| formula | symmetry | theory | shear modulus [GPa] | Young's modulus [GPa] |
|---|---|---|---|---|
| SnPt2 | Pnma | r²SCAN | 39 | 109 |
| PtCd8Hg7Se8S8 | P1 | r2SCAN+rVV10 | 14 | 38 |
| Ga2CoMn | P4/mmm | r²SCAN | 69 | 173 |
| Mn3Se4O12 | P-1 | r2SCAN+U+rVV10 | 16 | 41 |
| In2ZnGeN4 | Pmn2_1 | r²SCAN | 73 | 189 |
| Al5C3N | P6_3mc | r²SCAN | 124 | 300 |
| ReAs4 | P-1 | r²SCAN | 81 | 199 |
| Ce7O12 | R-3 | r²SCAN | 59 | 157 |